Calculated properties

tetragonal ZnSc$_{2}$ (1 0 0) in No. 139, 6.5 Å film; r2SCAN; surface energy γ: 1.4 J/m^2
trigonal Al$_{6}$Cu$_{2}$CoRh (11$\bar{2}$0) in No. 156, 4.1 Å film; vdW-DF (remark: doubtful: it includes the strain energy of another functional's geometry); surface energy γ: 1.4 J/m^2
Nb2Sn in I4/mmm, (001) surface, 13.6 Å film; r2SCAN; surface energy γ: 3.3 J/m^2
VNbO4 in C2/c, (010) surface, 10.0 Å film; SevenNet-0 (machine-learned potential); surface energy γ: 0.3 J/m^2
rhombohedral AlFe$_{3}$Ge (10$\bar{1}$1) in No. 166, 4.2 Å film; HSE06 (remark: doubtful: it includes the strain energy of another functional's geometry); surface energy γ: 1.7 J/m^2
tetragonal SnCu$_{2}$Au$_{2}$ (1 0 0) in No. 127, 10.4 Å film; PBEsol; surface energy γ: 1.1 J/m^2
Ca2NBr in R-3m, (11-20) surface, 5.5 Å film; r2SCAN; surface energy γ: 1.0 J/m^2
monoclinic Ga$_{2}$FeY$_{8}$ (1 1 0) in No. 12, 9.5 Å film; r2SCAN+rVV10; surface energy γ: 1.2 J/m^2